Within HSE06-D3(BJ)//r2SCAN+rVV10, the etch step (*O)3SiF + HF(g) + HF(g) → (*O)2SiF2 + *OH + HF(g) (HF breaking the Si-O back bond, with a second HF as the proton's relay) on (10-10) α-quartz SiO₂ bearing 7.6 vicinal OH groups per nm² (1.31 nm² cell) (remark: the reference surface relaxed to a lower form) is found to have a lowest unoccupied energy level of the slab relative to vacuum after the reaction step and removal of any gaseous product of -1.96 eV.
an isolated HfO₂(101) slab of 6 cation layers cleaved from the bulk polar orthorhombic Pmn21 phase (indexed on a 3.4 × 5.1 × 3.8 Å cell, with 2 H2O taken up on each face per 26 Å² cell, faces named by its polarization as cut) was studied in r2SCAN+rVV10 (remark: not checked against measurements; the film left that phase as it relaxed, and what it became depends on the search), where its interlayer relaxation between cation layers 1 and 2 relative to the bulk (numbered from the positive polar surface) equals -8.1 %, its interlayer relaxation between cation layers 2 and 3 relative to the bulk (numbered from the positive polar surface) equals 6.4 %, its interlayer relaxation between cation layers 3 and 4 relative to the bulk (numbered from the positive polar surface) equals -7.7 %, its interlayer relaxation between cation layers 4 and 5 relative to the bulk (numbered from the positive polar surface) equals 6.4 % and its interlayer relaxation between cation layers 5 and 6 relative to the bulk (numbered from the positive polar surface) equals -8.8 %.
Within rev-vdW-DF2, the band of the Al-O stretch of OH bonded to two Al (mixed with the bend of OH bonded to two Al; 3 modes per cell) at the reacting site after the step O-H* + O-MoF5* → (O)2MoF4* + HF (earlier: MoF6 binds at O-H and loses F as HF) on hydroxyl-covered (0001) face of alpha-Al₂O₃ with 15.3 bridged OH groups/nm² (1.4 nm² cell) (remark: such values missed their lab check in r2SCAN+rVV10; the product may have lower forms; less sure, as it couples to atoms that were held) is found to have an intensity-weighted mean harmonic frequency of 694 cm⁻¹.
the reaction HCOOH* → COOH* + H* on Ru(0001) precovered with 1.3 dmpd per nm² (1.59 nm² cell, dmpd: 2,4-dimethylpentadienyl) was studied in optB88-vdW//rev-vdW-DF2 (remark: the same calculation in rev-vdW-DF2 missed its lab check on clean surfaces' barriers; the saddle has no imaginary mode on a rigid slab; the clean surface's cell may differ in width), where its transition-state energy relative to that on the clean surface, both referenced to the gas phase equals -0.03 eV.